β-Si3N4(0001) with 6.0 NH2 and 6.0 NH per nm², N atom (in F5H5HfN3W; bonded to 2 H and Hf) of the adsorbed product of the step Hf-N-H* + WF6 → Hf-N-WF5* + HF (earlier: HfCl4 binds at N-H and loses Cl as HCl, then NH3 replaces the grafted group's Cl with NH2, releasing HCl (three times)), coverage 0.67 per nm² by HSE06 ΔSCF on r2SCAN+rVV10 geometries (remark: its lab check passed, but had no case like this; the product may have lower forms) → N 1s core-level binding energy (CLBE, from the surface's pre-adsorption vacuum level, aligned to one measured peak) 401.06 eV, N 1s binding energy shift relative to the substrate peak 0.63 eV
hydroxylated monoclinic HfO₂ (1̄11) facet with 2.3 terminal OH and 2.3 μ-OH groups per nm², N atom (in C2H7N, which has no bond to the surface; bonded to H and 2 C) of reacted Hf(NMe2)4 (split into C6H18HfN3 (on Hf and O) and C2H7N (with H from the slab, with no bond to the surface)), coverage 0.76 per nm² by PBEsol ΔSCF on r2SCAN+rVV10 geometries (remark: its lab check passed, but had no case like this; other products may be lower) → N 1s core-level binding energy (CLBE, from the surface's pre-adsorption vacuum level, aligned to one measured peak) 404.14 eV
low-cristobalite SiO₂ (101) facet terminated by single silanols at 4.9/nm², N atom (in C6H19BHfN3O2; bonded to 2 C and Hf; one of 3 alike) of the adsorbed product of the step B-O-H* + Hf(NMe2)4 → B-O-Hf(NMe2)3* + HNMe2 (earlier: BCl3 binds at O-H and loses Cl as HCl, then H2O replaces the grafted group's Cl with OH, releasing HCl (twice)), coverage 0.61 per nm² by PBEsol ΔSCF on r2SCAN+rVV10 geometries (remark: its lab check passed, but had no case like this; the product may have lower forms) → N 1s core-level binding energy (CLBE, from the surface's pre-adsorption vacuum level, aligned to one measured peak) 403.11 eV